r2SCAN meta-GGA predicts that Ca2H3F [Pmc21] has a mean electron mass of 1.53 electron masses. DFT (PBEsol) predicts that Ag2HgSiS4 [Pmn21] has a mean electron mass of 0.15 electron masses. SCAN+rVV10 predicts that monoclinic CdZn$_{4}$Te$_{5}$ [Cm, no. 8] has a mean electron mass of 0.09 electron masses. DFT (PBEsol) predicts that Ag4Al3GaTe8 [P1] has a mean electron mass of 0.11 electron masses.